First-principles data

| Formula | Symmetry | Method | Cell parameter a [Å] | c-axis lattice parameter [Å] | ρ_calc [g cm⁻³] | Average nearest-neighbour interatomic distance [Å] | Smallest interatomic separation [Å] |
|---|---|---|---|---|---|---|---|
| trigonal Y2ScN3 | P-3m1 | HSE06 | 3.364 | 8.235 | 5.450 | 2.364 | 2.321 |